Simulation summary

With DFT-HSE06, we obtain for ZnSnO2 (zinc tin oxide) in Pca21 a calculated minimum vertical gap between the valence and conduction bands of 3.27 eV and a mass density of 5.42 g/cm³.

Calculations on V3BN in Pnma with r2SCAN with the coupling to phonons yield a Sommerfeld constant from r2SCAN with any spin-orbit coupling correction included of 9.11 mJ/(mol K²).

With r2SCAN+rVV10, we obtain for Be2PH in Pm a G of 60 GPa and a tensile modulus of 144 GPa.

Experimentally, CeO2 (Fm-3m) has a thermal conductivity of 0.117 W/(cm K), or 11.7 W/(m K) (ceramic, 320.3 K, sintered, density 6.20 g/cm3). Calculations on ceria (CeO2) in Fm-3m (temperature: 300) with DFT-r2SCAN yield a r2SCAN BTE lattice thermal conductivity along c at 300 K of 13.96 W m-1 K-1 and a r2SCAN isotope effect P = (κ_pure − κ_nat)/κ_nat on the lattice thermal conductivity at 300 K of 0.2 %.

Calculations on AlAsO4 in Cmmm (temperature: 300) with Boltzmann equation in the hybrid HSE06 yield a HSE06-BTE ⟨κ_l⟩ at 300 K of 50.24 W m-1 K-1, a HSE06 lattice thermal conductivity along the least conductive direction at 300 K of 26.2 W m-1 K-1, a ratio of maximum to minimum directional lattice thermal conductivity at 300 K from the Boltzmann transport equation with HSE06 of 2.68, an average phonon linewidth-to-frequency ratio at 300 K from the Boltzmann transport equation with HSE06 of 0.85 % and a coherence fraction κ_C/κ_L at 300 K (HSE06, BTE) of 0.65 %.

Measurements on Cu2O (Pn-3m) find a cohesive energy of 3.8 eV per atom (heat of atomization of crystalline solid). Measurements on Cu2O (cuprite, Pn-3m) find a density of 6.104 g/cm³ (from cell volume). With DFT-r2SCAN, we obtain for Cu2O (copper oxide) in P6422 a mass density of 6.56 g/cm³, a formation energy ΔE_cp relative to the most competing phases of 283 meV/atom and an E_coh of 3.77 eV/atom.

Calculations on BeKHCl2 in Pnma (temperature: 300) with Boltzmann equation in PET-MAD, on a structure that the potential relaxed and DFT didn't yield a mean relative phonon linewidth at 300 K (BTE, machine-learning potential) of 8.17 %.

Calculations on Cd2Mg4SeS5 in P3m1 with DFT-HSE06 yield a calculated minimum vertical gap between the valence and conduction bands of 2.43 eV.

As measured, BN (P63/mmc) has a band gap of 5.9 eV (hexagonal). With DFT-HSE06, we obtain for BN in P63/mmc a calculated energy band gap of 5.6 eV.

With r2SCAN+rVV10, we obtain for the (111) cubic SnMg2 surface a VBM depth below vacuum of 3.4 eV.

Calculations on Y2NBr2 in P-3m1 with DFT-r2SCAN yield a magnetic moment per atom of 0.0 μB/atom.

With DFT-r2SCAN, we obtain for the (111) surface plane of Bi3Co3O11 (bismuth cobalt oxide) in Pn-3 a WF of 5.5 eV.

With DFT-r2SCAN, we obtain for ScNi2B2C in I4/mmm a logarithmic moment ω_log of the Eliashberg spectral function at the r2SCAN level of 22.3 meV, an intrinsic London penetration depth calculated with r²SCAN of 65 nm, an intrinsic coherence length ξ_0 from r²SCAN of 8 nm, a Fermi-surface variation of the superconducting energy gap Δ calculated with r2SCAN of 66 %, a λ⟨ω²⟩ (r2SCAN) of 1602 meV² and a pair-breaking current density in the absence of defects of 287 MA/cm².

With DD-RSH-CAM with spin-orbit coupling, we obtain for Mo2VCa2Rb3O12 in C2/c a calculated lowest direct band-to-band transition energy minus band gap in DD-RSH-CAM of 0.04 eV.

With r2SCAN+U with the gap of HSE06, with independent particles, we obtain for Nb2VO4 (niobium vanadium oxide) in Pnnm (gap: HSE06, wavelength: 292, period: 80, width: 24, height: 120) a film n at 292 nm of 2.93 and an extinction coefficient κ of the film at a wavelength of 292 nm of 1.77.

When Al0.5Ga0.5As (alloy, F-43m) is measured, the thermal conductivity is 11 W/(m K) (alloy). Calculations on CuAu-ordered GaAlAs2 in P-4m2 (temperature: 300) with DFT-r2SCAN yield a lattice thermal conductivity along the most conductive direction at 300 K (BTE, r2SCAN) of 45.70 W m-1 K-1, an average LTC at 300 K excluding isotope scattering, from r2SCAN Boltzmann transport calculations of 44.28 W m-1 K-1, a Γ_4ph/Γ_total of heat-carrying phonons at 300 K (r2SCAN, BTE) of 10.0 %, a phonon mean free path at which the normalized cumulative κ_L reaches 0.5 (BTE with r2SCAN, T = 300 K) of 245.3 nm, a κ_L along a at 300 K (BTE, r2SCAN) of 45.70 W m-1 K-1 and a b-axis lattice thermal conductivity at 300 K from the Boltzmann transport equation with r2SCAN of 45.70 W m-1 K-1.

With phonons at Γ and the response to a field (r2SCAN+rVV10), we obtain for Au2SbAsTe2 in P21 a low-frequency dielectric constant used as input to AMSET of 21.7 and an effective polar-optical-phonon (POP) energy of 12 meV.

Calculations on CdZnAs2 (cadmium zinc arsenide) in Pca21 with DFT-r2SCAN yield an atomic volume of 22 Å³ per atom.

With r2SCAN+U, we obtain for CrTi2V2O8 (chromium titanium vanadium oxide) in Pc a mass density of 4.73 g/cm³ and a formation energy ΔE_cp relative to the most competing phases of 37 meV/atom.

Calculations on CaMg2C3O9 in Cc with DD-r2SCANH yield a calculated energy band gap of 9.7 eV.

Calculations on OsSb3 (osmium antimonide) in Im-3 with DFT-PBEsol yield a G of 34 GPa and a tensile modulus of 92 GPa.

Calculations on Ta2Ba3Si2N8 in Pca21 with DFT-r2SCAN yield a G of 44 GPa and a tensile modulus of 112 GPa.

With DFT-r2SCAN, we obtain for LiLa2O6As in P2/c (temperature: 300) a lattice thermal conductivity along the most conductive direction at 300 K (BTE, r2SCAN) of 7.22 W m-1 K-1, an average LTC at 300 K excluding isotope scattering, from r2SCAN Boltzmann transport calculations of 5.58 W m-1 K-1, a Γ_4ph/Γ_total of heat-carrying phonons at 300 K (r2SCAN, BTE) of 6.0 %, a phonon mean free path at which the normalized cumulative κ_L reaches 0.5 (BTE with r2SCAN, T = 300 K) of 10.4 nm, a κ_L along a at 300 K (BTE, r2SCAN) of 7.22 W m-1 K-1 and a b-axis lattice thermal conductivity at 300 K from the Boltzmann transport equation with r2SCAN of 6.73 W m-1 K-1.

With DFT-r2SCAN, we obtain for the (001) LuYO4 surface in Cm a surface energy γ of 1.1 J m-2.

With DFT-r2SCAN, we obtain for V2F5 in C2/c an atomic volume of 12 Å³ per atom.

With r2SCAN+U, we obtain for MgV4O9 (magnesium vanadium oxide) in P4/n an atomic volume of 11 Å³ per atom.

Calculations on ErCo2Zn2C (erbium cobalt zinc carbide) in P4/mmm with DFT-r2SCAN (remark: 4f moments left out) yield a largest atomic magnetic moment of 0.94 μB, a magnetization of 0.00 T, an absolute value of the spin polarization at E_F of 0.00 % and an E(lowest non-FM order) − E(FM) of -18 meV per magnetic atom.

Calculations on Sr3SnI2 (strontium tin iodide) in Fddd with perturbation theory (r2SCAN) yield an AMSET input high-frequency relative permittivity of 7.8.

Calculations on YAg2Zn2(AsO4)3 in I41/acd with DFT-HSE06 yield a calculated energy band gap of 3.0 eV.

With r2SCAN+U, we obtain for MnV5O12 in Pm a magnetic moment per atom of 0.4 μB/atom.

Calculations on the (111) MnGeO4 surface in P2/c with DFT-r2SCAN yield a surface energy γ of 1.3 J m-2.

Measurements on BaS2 (YbS2 type, C2/c) find a density of 3.84 g/cm³ (single crystal, X-ray density, X-ray diffraction). With HSE06+D3, we obtain for BaS2 (barium sulfide) in P63/mmc a calculated minimum vertical gap between the valence and conduction bands of 3.16 eV, a mass density of 3.42 g/cm³ and a formation energy ΔE_cp relative to the most competing phases of 205 meV/atom.